Ti-decorated Σ13 [001](510) symmetrical tilt boundary in fcc copper, taking the place of copper atoms, 3.07 solute atoms per square nanometre
functional: r2SCAN
shortest Ti-Cu distance: 2.66 Å
Bader charge of the Ti solute: 1.46 e
expansion normal to the boundary, relative to the clean one: 0.04 Å